Simulation summary

With HSE06 hybrid DFT, we obtain for interstitial Au (Au_i) in cuprite Cu2O (remark: this charge state isn't settled) a nearest-neighbor Au-Cu distance (charge state +1) of 2.43 Å.